| compound | case | functional | remark | calculated mean energy of the second-lowest majority-spin Mo d level in the gap (above the valence band edge) [eV] | calculated bottom of the second-lowest majority-spin Mo d level in the gap (above the valence band edge) [eV] | calculated top of the second-lowest majority-spin Mo d level in the gap (above the valence band edge) [eV] | filling of the second-lowest majority-spin Mo d level in the gap [%] | share on Mo of the second-lowest majority-spin Mo d level in the gap [%] |
|---|---|---|---|---|---|---|---|---|
| Mo-substituted beta-Ga2O3 (C2/m, Ga-site fraction 2.5%, dopant concentration 9.5×10²⁰ cm⁻³) | periodically repeated neutral dopants, site with 6 O neighbors, r2SCAN lattice constants of the pristine host, no SOC | DFT (r2SCAN) | not checked against measurements | 2.66 | 2.62 | 2.70 | 100 | 79 |
| SnO2 (P42/mnm) with Mo on 3.12% of the Sn sites (8.6×10²⁰ cm⁻³) | periodic array of neutral dopants, at the undoped r2SCAN lattice, no spin-orbit coupling | TASK on r²SCAN geometries | not checked against measurements | 2.52 | 2.51 | 2.53 | 100 | 72 |
| β-Ga2O3 (C2/m) with Mo on 4.17% of the Ga sites (1.6×10²¹ cm⁻³) | periodic array of neutral dopants, site beside 6 O, at the undoped r2SCAN lattice, no spin-orbit coupling | TASK on r²SCAN geometries | not checked against measurements | 2.91 | 2.87 | 2.94 | 100 | 79 |